two-HF pathway for Si–N cleavage of the silicon nitride model cluster Si(NH₂)₂(OH)-NH₂ in water, explicit solvation by 3 extra waters, 1 molar etchant in preassociated form, associative channel by r2SCAN-D4/SMD//B3LYP-D4 (remark: this method missed its lab check) -> relative Gibbs energy of the post-reaction complex (25 °C, separated reactants as zero) -132.1 kJ mol⁻¹
cleavage of the Al–O bond of [Al(OH)₃-OSi(OH)₃]⁻ (a cluster model for aluminum silicate) by OH⁻ in water, reactants plus 3 explicit H2O, etchant conc. 1 M, hydrolysis route by LC-ωPBE-D3(BJ)/SMD//B3LYP-D4 (remark: this method missed its lab check; continuum solvation is poor at so high a charge; includes the metal's uptake of water; the metal may hold too few waters; forms with a further bridge, which can be much lower, were left out) -> relative Gibbs energy of the post-reaction complex (25 °C, separated reactants as zero) 14.5 kJ mol⁻¹
HO₂⁻-mediated cleavage of the Si-N bond of the silicon nitride cluster model Si(OH)F₂-NHSiH₃ in water, the O-O bond of HO₂⁻ staying intact, extra explicit waters: 3, etchant: 1 M, mechanism: associative by LC-ωPBE-D3(BJ)/SMD//B3LYP-D4 (remark: this method missed its lab check) -> relative Gibbs energy of the post-reaction complex (25 °C, separated reactants as zero) -54.9 kJ mol⁻¹
H₃PO₄-mediated Si–O bond scission in the SiO₂ model cluster SiF₃-OSiF₃ in water, extra explicit waters: 3, etchant: 1 M, mechanism: associative by PBE0-D3(BJ)/SMD//B3LYP-D4 (remark: this method missed its lab check) -> relative Gibbs energy of the post-reaction complex (25 °C, separated reactants as zero) 19.8 kJ mol⁻¹
HF-mediated Ti–O bond scission in the TiO₂ model cluster Ti(OH)₃-OTi(OH)₃ in water, no explicit water beyond the model, etchant concentration 1 mol·L⁻¹, initial binding of the new group at the metal by ωB97M-V/C-PCM//B3LYP-D4 (remark: this method missed its lab check; includes the metal's uptake of water; the metal may hold too few waters; forms with a further bridge, which can be much lower, were left out) -> relative Gibbs energy of the post-reaction complex (25 °C, separated reactants as zero) -1.4 kJ mol⁻¹
the aqueous cleavage of the Si-Ge bond of Si(GeH3)(OH)2-GeH3 (a cluster model of SiGe) by HF2⁻, 6 further explicit waters, etchant at 1 mol/L, associative path by ωB97M-V/C-PCM//B3LYP-D4 (remark: this method missed its lab check) -> relative Gibbs energy of the post-reaction complex (25 °C, separated reactants as zero) -84.1 kJ mol⁻¹
aqueous-phase scission of the Si-C linkage by HF in the Si(OH)F₂-CH₃ cluster representing a low-κ SiCOH dielectric, extra explicit waters: 3, etchant: 1 M, mechanism: associative by ωB97M-V/C-PCM//B3LYP-D4 (remark: this method missed its lab check) -> relative Gibbs energy of the post-reaction complex (25 °C, separated reactants as zero) -66.3 kJ mol⁻¹
scission of the In-O linkage in In(OH)₂(H₂O)-OGa(OH)₂(H₂O), a cluster model for an oxide containing In, Ga, Zn or Sn such as IGZO or ITO, by HF in water, 3 added explicit waters, c(etchant) = 1 mol/L, via initial addition of the new group to the metal by PBE0-D3(BJ)/SMD//B3LYP-D4 (remark: this method missed its lab check; includes the metal's uptake of water; the metal may hold too few waters; forms with a further bridge, which can be much lower, were left out) -> relative Gibbs energy of the post-reaction complex (25 °C, separated reactants as zero) -53.9 kJ mol⁻¹